Compound  Symmetry  System  Method  Result
AlBNP  Pmc2₁  (100) plane strained biaxially by +1.5%  r2SCAN  atomic volume 11.8 Å³ per atom
Al₂GeO  I4̄2d  -  PBEsol  atomic volume 15.7 Å³ per atom
ZnIn₂S₂Se₂  P1  at p = 6 GPa  r2SCAN  atomic volume 22.9 Å³ per atom
ScAlPAs  R3m  +0.5% biaxial strain in the (11-20) plane  B1WC  calculated Eg^dir 2.294 eV
TiGeO₄  I4₁/a  -  LDA  lowest ω_opt(Γ) (< 0 if imaginary) 113.5 1/cm
GaAl₂P₃  I4̄m2  (001) plane strained biaxially by -2%  PBEsol  atomic volume 19.9 Å³ per atom
Al₃BN₄  P4̄3m  (110) plane strained biaxially by +0.5%  LDA  calculated Eg^dir 3.209 eV
VCo₃Al₂  P4/mmm  in the unit cell of ZrCo₃Al₂  PBEsol+SOC  magnetic moment 0.34 Bohr magnetons per atom
Ca₃STe₂  I4/mmm  -  PBEsol  hole conductivity effective mass (directional harmonic mean) 0.315 m_e; shear modulus (VRH average) 28.73 GPa; aggregate Young's modulus Y (VRH) 70.88 GPa; elastic constant C11 79.66 GPa; elastic constant C12 35.55 GPa
BaCdO₂  P3₁21  -  r2SCAN  crystal density 5.967 g/cc; average distance from each atom to its closest neighbor 2.254 Å; cell parameter a 6.150 Å; lattice constant c 7.181 Å; Ba-site bond length averaged over the 4 nearest neighbours 2.619 Å
Y₄TiAl₅  P4/mmm  -  PET-OMat-S (machine-learned potential)  shear modulus (VRH average) 32.11 GPa; aggregate Young's modulus Y (VRH) 83.42 GPa; elastic constant C11 83.28 GPa; elastic constant C12 68.87 GPa; elastic constant C13 58.10 GPa; elastic constant C33 85.82 GPa
MgNbZnNi  F4̄3m  -  r2SCAN  atomic volume 14.9 Å³ per atom